Computed values

PBEsol run on AgRhF4 (P21/c), neutral Rh vacancy, 24-atom cell, from the pure elements (remark: doubtful) finished: E_f = 1.9 eV
HSE06 run on MoAl5 (R-3c), Zn substituting for Mo, 25% Zn finished: D(E) averaged from about 0.4 eV below to about 0.4 eV above EF = 0.296 states/eV per atom
HISS run on Na2ScO6I (R-3) finished: calculated Eg = 5.3 eV
PBEsol run on GaAlAsSb(010) slab (Pmc21), thickness t = 21.6 Å finished: ionisation energy = 4.6 eV
PET-OMat-S (machine-learned potential) run on Sr2Ni4Mg5Zn (Cmmm) finished: ΔEf = -0.1 eV per atom
HSE06 run on Ca2Pt2Pd2P3 (I-4m2) finished: D(E) averaged from about 0.2 eV below to about 0.2 eV above EF = 0.246 states/eV per atom
optB86b-vdW run on Hf2Ni2GaBi (I-42d) (remark: doubtful: it includes the strain energy of another functional's geometry) finished: ΔEf = -0.5 eV per atom
r2SCAN run on Cd3ZnSe3Te (Pm), In at the Zn position, 1 out of 4 finished: lattice parameter a = 7.160 Å, length of lattice vector b = 4.369 Å, unit-cell edge length c = 7.556 Å, average bond length at the dopant site (4 nearest neighbors) = 2.740 Å, volume change per atom = 2.782 %
HSE06 run on Sc4AgIn2Ga(10-10) slab (R-3m), thickness t = 7.0 Å finished: calculated Eg = 0.0 eV
r2SCAN run on InGa3PAs3 (P1), Si at the As position (next to 2 Ga and 2 In), 1 out of 12 finished: lattice parameter a = 4.011 Å, length of lattice vector b = 7.012 Å, unit-cell edge length c = 7.033 Å, average bond length at the dopant site (4 nearest neighbors) = 2.451 Å, volume change per atom = -0.255 %
r2SCAN run on Y5Sc4Rh4(110) slab (I4/m), thickness t = 8.3 Å finished: average nearest-neighbor distance = 2.781 Å, slab thickness between the outermost nuclei = 8.021 Å, shortest nearest-neighbor distance = 2.555 Å
HSE06 run on Cd4HgO5 (C2/m), (100) surface, 4.8 Å film finished: calculated minimum direct band gap = 1.346 eV
HSE06 run on Sr2CaSbBr3 (P4/mmm), neutral Sr-on-Ca antisite defect, relative to the pure elements, supercell of 28 atoms (remark: doubtful: it includes the strain energy of another functional's geometry) finished: E_f = -0.3 eV
HSE06 run on Ca2Cu2AsSb(11-20) slab (P-6m2), thickness t = 6.4 Å finished: ionisation energy = 4.6 eV
HSE06+D3 run on Te2BiAsCl2 (Cm) finished: crystal density = 5.492 g/cm3, average nearest-neighbor distance = 2.712 Å, lattice parameter a = 26.74 Å, length of lattice vector b = 4.043 Å, unit-cell edge length c = 7.069 Å, interaxial angle β in the conventional cell = 105.1 degrees
r2SCAN run on Ni4Au2Sn7 (C2/m) finished: average volume per atom = 19 A^3/atom
r2SCAN run on ScCu2InO4 (C2/m) finished: lattice parameter a = 11.61 Å, length of lattice vector b = 3.260 Å, unit-cell edge length c = 11.32 Å
r2SCAN run on Ta3CuPd (Fmm2) finished: D(E) averaged from about 0.4 eV below to about 0.4 eV above EF = 0.655 states/eV per atom, energy relative to the composition-weighted average of Ta3Pd2 and Ta3Cu2 in their I4/mmm forms = -26.41 meV atom⁻¹
PBEsol run on SrZn11 (I41/amd), Au at the Zn position (site 1 of 3), 1 out of 22 finished: substitutional energy = -0.7 eV
r2SCAN run on Mg4TiIn (Amm2) finished: net magnetic moment μ = 0.4 μB/atom
PBEsol run on monoclinic tungsten diphosphide, neutral C interstitial, 36-atom supercell finished: D(E) averaged from about 0.4 eV below to about 0.4 eV above EF = 0.286 states/eV per atom
r2SCAN run on Cd3Zn2S2Te3 (Cm), neutral S-on-Te antisite defect (next to 4 Cd), relative to the pure elements, supercell of 30 atoms finished: E_f = -0.9 eV
PBEsol+SOC run on V2MoMn(110) slab (Fm-3m), thickness t = 6.2 Å finished: surface energy σ = 3.2 J/m²
PBEsol run on Pt4AuZn3 (Fmmm) (remark: doubtful: it relaxed to a cell whose proportions differ from the given one's by over 8%) finished: average volume per atom = 15 A^3/atom